With PET-OMat-S+D3(BJ) (machine-learned potential), we obtain for In3GaTe2Se2 in Cm a lowest zone-center optical phonon frequency (negative if imaginary) of 35.23 cm^-1.
Calculations on KInS2 in No. 122 with GGA-PBEsol yield a lowest zone-center optical phonon frequency (negative if imaginary) of 58.82 cm^-1.
With GGA-PBEsol, we obtain for MnNbC2 in P63/mmc a lowest zone-center optical phonon frequency (negative if imaginary) of 134.3 cm^-1.
Calculations on InGaSe2 in No. 186 with PET-OMAD-S+D3(BJ) (machine-learned potential) yield a lowest zone-center optical phonon frequency (negative if imaginary) of 20.38 cm^-1.
With MACE-MPA-0 (machine-learned potential), we obtain for HfTa2C3 in No. 139 a lowest zone-center optical phonon frequency (negative if imaginary) of 125.6 cm^-1.
Calculations on W2Mo5 in No. 12 with MACE-MPA-0 (machine-learned potential) yield a lowest zone-center optical phonon frequency (negative if imaginary) of 141.9 cm^-1.
Calculations on TiNbSi4 in No. 22 with PET-MAD-S 1.6 (machine-learned potential) yield a lowest zone-center optical phonon frequency (negative if imaginary) of 199.8 cm^-1.
With PET-OMat-S (machine-learned potential), we obtain for Pd2Ni5 in C2/m a lowest zone-center optical phonon frequency (negative if imaginary) of 102.2 cm^-1.
Calculations on LiCuCl2 in No. 156 with GGA-PBE yield a lowest zone-center optical phonon frequency (negative if imaginary) of 55.05 cm^-1 and a mean clamped-ion dielectric constant of 3.432.
With GGA-PBEsol, we obtain for Mg2CdZnO4 in No. 156 a lowest zone-center optical phonon frequency (negative if imaginary) of 54.04 cm^-1.
Calculations on FeNi2 in I4/mmm with GGA-PBE yield a lowest zone-center optical phonon frequency (negative if imaginary) of 172.3 cm^-1.
With MACE-MPA-0 (machine-learned potential), we obtain for Ru3Ga4 in C2/m a lowest zone-center optical phonon frequency (negative if imaginary) of 50.55 cm^-1.
Calculations on RuCoSi2 in No. 123 with GGA-PBE yield a lowest zone-center optical phonon frequency (negative if imaginary) of 123.1 cm^-1.
With PBE+D3(BJ), we obtain for Bi2BrI5 in No. 8 a lowest zone-center optical phonon frequency (negative if imaginary) of 32.29 cm^-1.
With GGA-PBE, we obtain for CdAl4 in No. 166 a lowest zone-center optical phonon frequency (negative if imaginary) of 24.62 cm^-1.
With PET-OMAD-S (machine-learned potential), we obtain for Be2Cd2HgTe5 in R3m a lowest zone-center optical phonon frequency (negative if imaginary) of 16.95 cm^-1.